DFT results

Task: estimate the r2SCAN+rVV10 result for (cyclopentadienyl)tris(dimethylamido)zirconium adsorbed on a full inhibitor layer of aniline (bound by aniline + OH* → C6H6N* + H2O; 4.2 per nm²), less one molecule per cell, on amorphous HfO2 with 6.7 OH per nm² (1.19 nm² cell) (remark: one patch of a glass that a learned potential made).
Answer: closest H···C contact, H of the molecule to C of an inhibitor 2.69 angstrom, height of the precursor's Zr relative to the undisturbed layer's topmost non-H atom 1.7 angstrom and Bader net charge of the adsorbate 0.00 e

Task: estimate the r2SCAN+rVV10 result for bis(ethylcyclopentadienyl)ruthenium adsorbed on a full inhibitor layer of pyrrole (bound by pyrrole → C4H4N* + ½ H2; 3.9 per nm²) on TiN(100) (clean surface) (in-plane cell area 1.78 nm²) (remark: its electronic state is in doubt).
Answer: closest H···C contact, H of the molecule to C of an inhibitor 2.62 angstrom, height of the precursor's Ru relative to the undisturbed layer's topmost non-H atom 2.0 angstrom and Bader net charge of the adsorbate 0.01 e